Q: What does r2SCAN+rVV10 give for Sr$_2$SnSe$_3$ (space group Imm2, #44)?
A: The density is 4.96 g/cm³, the energy above competing phases is 25 meV/atom and the cohesive energy is 4.30 eV/atom.